Calculated properties

## LaNiRhSnP (space group P4/nmm)
r2SCAN meta-GGA results
formation enthalpy: -0.93 eV/atom